Simulation summary

Calculations on the (111) surface plane of intermetallic ThRu2Ga2 in Fddd, no. 70 with r²SCAN yield a work function of 3.5 eV. With r²SCAN, we obtain for PdAlF5 (palladium aluminum fluoride) in C2/c, no. 15 a bulk modulus of 62 GPa. With r²SCAN, we obtain for the (110) surface plane of intermetallic NaPd4 in I4/m, no. 87 a work function of 2.9 eV. Calculations on Co5Zn2GaSi2 (cobalt zinc gallium silicide) in P4mm, no. 99 with r²SCAN yield an energy of formation of -0.2 eV per atom. With LDA, we obtain for In2Ti4N3 (indium titanium nitride) in R-3m, no. 166 an energy of formation of -1.5 eV per atom. With r2SCAN+rVV10, we obtain for CsTaW3Se2S6 in P6_3/mmc, no. 194 an energy of formation of -1.1 eV per atom. Calculations on the (112) surface plane of intermetallic CoIr6Al in P4/mmm, no. 123 with r²SCAN yield an adsorption energy of whole H2O in r2SCAN of -0.54 eV. With r2SCAN+rVV10, we obtain for LiZn4AuSi4F30 in P-1, no. 2 a net moment of 0.0 μB per atom. With r²SCAN, we obtain for the (011) surface plane of Co2NiGe3 (cobalt nickel germanide) in Pnma, no. 62 (slab: large) an adsorption energy of H by r2SCAN of -0.30 eV, an adsorption energy of Cl by r2SCAN of -1.04 eV and an adsorption energy of H less that of Cl by r2SCAN of 0.74 eV. Calculations on Hg7SnP4Br6 in P2_13, no. 198 with r2SCAN+rVV10 yield a shear modulus of 14 GPa and a Young's modulus of 39 GPa. With r²SCAN, we obtain for LiSiON in Pca2_1, no. 29 a hole self-trapping energy of 0.60 eV and a depth of the self-trapped hole's level of 1.66 eV. With HSE06, we obtain for LiH2PO4 in C2, no. 5 a calculated band gap of 7.7 eV. With r2SCAN+rVV10, we obtain for Cs2HgSiTe4 in P2/c, no. 13 a net moment of 0.0 μB per atom. With r²SCAN, we obtain for Li8MgAl10O20 in P-1 an energy of formation of -3.0 eV per atom. With r2SCAN+rVV10, we obtain for NiMnF8 in Pmmn a volume of 11 Å³ per atom. Calculations on Cs3Y2I9 (cesium yttrium iodide) in P6_3/mmc, no. 194 with HSE06 yield a calculated band gap of 3.6 eV. Calculations on Zr16PbC8Te7 in P-6m2 with r²SCAN yield a bulk modulus of 140 GPa. Calculations on Ba3Si6O12N2 in Cm, no. 8 with r²SCAN yield a density of 3.93 g/cm³, an energy above competing phases of 139 meV/atom and a cohesive energy of 6.18 eV/atom. With r²SCAN, we obtain for CaNb2O4 (calcium niobium oxide) in Pbcm, no. 57 a bulk modulus of 160 GPa. Calculations on ZnTiN2 (zinc titanium nitride) in Pna2_1, no. 33 with RPBE yield an adsorption energy of H by RPBE of -0.80 eV. With r²SCAN, we obtain for intermetallic CoIr3Ga4 in Im-3m, no. 229 a shear modulus of 71 GPa and a Young's modulus of 194 GPa. With r²SCAN, we obtain for LaNb3O6 in P63/mcm a volume of 14 Å³ per atom. With r²SCAN, we obtain for Mo8N7 (molybdenum nitride) in P-6m2, no. 187 (nonmagnetic calculation) an energy of formation of -0.4 eV per atom. With HSE06, we obtain for Ba2CaIn2O6 (barium calcium indium oxide) in I4/mmm, no. 139 a calculated band gap of 2.3 eV. Calculations on AgIn3P2Te2 in P-4m2 with r2SCAN+rVV10 yield a volume of 29 Å³ per atom. With rev-vdW-DF2, we obtain for Ca4MgSn5F30 (calcium magnesium tin fluoride) in P-1, no. 2 a volume of 15 Å³ per atom. With r²SCAN, we obtain for intermetallic MgRu4Al7 in C2, no. 5 a bulk modulus of 169 GPa. With r²SCAN, we obtain for Te20O41 in P1, no. 1 a bulk modulus of 25 GPa. Calculations on the (01-14) surface plane of Pd3IrTe4 (palladium iridium telluride) in P-3m1, no. 164 with r²SCAN yield a surface energy of 0.4 J/m². With GGA-PBEsol, we obtain for intermetallic CoPt2 in P6_3mc, no. 186 a largest atomic moment of 1.98 μB, a magnetisation of 0.00 T, a size of the spin polarisation at Fermi level of 0.00 % and a lead of parallel spins over the best other order of -11 meV per magnetic atom. With r²SCAN, we obtain for KBa7MgAl12SbO24 in R3m, no. 160 an energy of formation of -3.1 eV per atom. With r2SCAN+U+rVV10, we obtain for the (110) surface of KCu3O4 in Pm-3n a work function of 5.8 eV.